Zr4BN3 in Pm-3m / r2SCAN / ΔHf -1.7 eV/atom
Heusler Ru2FeSi / PBEsol / maximum local magnetic moment 2.85 μ_B / μ_0M_s 0.87 T / magnitude of the spin polarization at the Fermi level 55 % / E(lowest non-FM order) − E(FM) 60 meV per magnetic atom; vs expt.: ordered moment = 3.7 μB (Heusler, L21/B2, for Fe, 4.2 K)
Sc4GaTe in #62 / r2SCAN / bulk modulus B 71 GPa
V5Ge in #131 / r2SCAN (remark: the magnetic order is undecided) / maximum local magnetic moment 0.10 μ_B / μ_0M_s 0.04 T / magnitude of the spin polarization at the Fermi level 1 % / E(lowest non-FM order) − E(FM) 0.0 meV per magnetic atom
zincblende gallium nitride in #216, (110) surface plane / r²SCAN+rVV10 / surface energy 2.3 J/m²
AgCuSnTe3 in #11 / r²SCAN+rVV10, from the optical spectrum / intraband plasma energy ħω_p 3.69 eV
SrCu2GeSe4 in #40 / HSE06 / computed Eg^dir 1.85 eV
Sc6Sn2O in #164 / r2SCAN / ΔHf -1.2 eV/atom
Na2MgGeTe4 in #82 / HSE06 / computed Eg^dir 1.94 eV
cristobalite-like boron phosphate / r2SCAN / ω_max(Γ) without LO-TO splitting 1129 cm⁻¹ / intensity of the strongest IR band in the 770–1250 cm⁻¹ region relative to the total IR intensity at all frequencies 30 % / IR intensity of the strongest mode between 770 and 1250 cm⁻¹ 1780 km/mol per formula unit / volume-normalized sum of IR mode intensities from 770 to 1250 cm⁻¹ 77.99 km/mol per Å³
Na6Ag7 in #166 / optB88-vdW / V/N 22 Å³ per atom
luzonite-type In0.25Ga0.75P in #215, (310) surface plane / r²SCAN+rVV10 / surface energy 1.1 J/m²
CuTaO3 in C2/m / HSE06 / lattice thermal conductivity (LTC) along the highest-LTC direction, HSE06-BTE, 300 K 6.93 W/m-K
In3Se2 in #166 / r2SCAN / electrical resistivity of a square nanowire 8 nm wide at 300 K (r2SCAN, with any SOC correction) 71.4 micro-ohm cm / τ_Drude (300 K, r2SCAN, SOC-corrected where applicable) 8.8 fs / ρph(77 K) from Ziman's formula (r2SCAN, with any SOC correction) 8.97 micro-ohm cm / r2SCAN plasma frequency 3.62 eV / r2SCAN phonon-limited temperature coefficient of resistivity α at 300 K with any correction for spin-orbit coupling 0.343 % per K / resistivity anisotropy ρ_max/ρ_min (r2SCAN, with any spin-orbit correction) 1.08
silicon monoselenide in #62 / r²SCAN+rVV10 / bulk modulus B 22 GPa
Cu2BeGeTe4 in #82 / strained cells' levels (r²SCAN, without spin-orbit coupling) / deformation potential E_def of the valence band 2.2 eV